{"compound": "HfTiRh", "space_group": "P4/nmm, tetragonal", "method": "DFT-r2SCAN", "elastic stiffness constant C11 [GPa]": 262, "elastic stiffness constant C12 [GPa]": 111, "elastic stiffness constant C13 [GPa]": 127, "elastic stiffness constant C33 [GPa]": 223, "elastic stiffness constant C44 [GPa]": 88.2, "elastic stiffness constant C66 [GPa]": 70.8}
{"compound": "Cu6Si", "space_group": "R-3m, rhombohedral", "method": "DFT-r2SCAN", "average Bader volume of Cu [Å^3]": 11.3, "average Bader volume of Si [Å^3]": 13.2}
{"compound": "Y8SnBi3Te4", "space_group": "R-3m, rhombohedral", "method": "r2SCAN+rVV10", "shortest Y–Sn bond length [Å]": 3.03, "shortest Y–Bi bond length [Å]": 3.09, "shortest Y–Te bond length [Å]": 3.12}
{"compound": "ordered Zr0.75Ti0.25", "space_group": "Pmmn, orthorhombic", "method": "DFT-r2SCAN", "volume [Å³/atom]": 22}
{"compound": "NaCeTeS", "space_group": "R3m, rhombohedral", "method": "r2SCAN+rVV10", "avg. Bader charge (Na) [e]": 0.86, "avg. Bader charge (Ce) [e]": 1.78, "avg. Bader charge (Te) [e]": -1.25, "avg. Bader charge (S) [e]": -1.39}
{"compound": "SrI2", "space_group": "Pnma, orthorhombic", "method": "r2SCAN+rVV10", "hole mass along the a-axis [m0]": 1.2, "hole effective mass along [010] [m0]": 1.4, "c-axis hole effective mass [m0]": 1.5}
{"compound": "RbLiBe2Cl6", "space_group": "R-3", "method": "r2SCAN+rVV10 shifted to the HSE06 gap", "direct absorption edge (α = 1 μm⁻¹) [eV]": 7.28, "calculated excess of the optical onset over the energy gap [eV]": 0.12, "direct absorption edge (α = 10 μm⁻¹) [eV]": 7.72, "optical absorption coefficient for vertical transitions at a wavelength of 589 nm [per μm]": 0.00, "theoretical maximum power conversion efficiency of a 0.5 μm thick solar cell from direct absorption [%]": 0.0}
{"compound": "CoBr2·6H2O", "space_group": "C2/m", "method": "DFT-HSE06", "calculated minimum direct energy gap [eV]": 4.73}
{"compound": "MnGe3Br8", "space_group": "R-3m, rhombohedral", "method": "r2SCAN+U+rVV10", "elastic stiffness constant C11 [GPa]": 48.4, "elastic stiffness constant C12 [GPa]": 15.6, "elastic stiffness constant C13 [GPa]": 10.0, "elastic stiffness constant C33 [GPa]": 23.9, "elastic stiffness constant C44 [GPa]": 6.0, "elastic stiffness constant C14 [GPa]": 0.7}
{"compound": "Rb2PoTe3O12", "space_group": "R-3m", "method": "DFT-r2SCAN", "volume [Å³/atom]": 16}
{"compound": "Y3Rh7Ge4", "space_group": "C2/m, monoclinic", "method": "DFT-r2SCAN", "R(450 nm) [%]": 53, "R(550 nm) [%]": 57, "R(633 nm) [%]": 57, "R(650 nm) [%]": 57}
{"compound": "Tutton salt K2Cu(SeO4)2·6H2O", "method": "DFT-HSE06", "max abs(m) in Cu atomic spheres [μB]": 0.80}